Computed values

orthorhombic Ca<sub>2</sub>MgBiSb (Cmc2<sub>1</sub>, orthorhombic) was studied in r²SCAN+rVV10, where its elastic constant (C44) equals 19.3 GPa, its elastic constant (C55) equals 32.1 GPa and its elastic constant (C66) equals 35.9 GPa.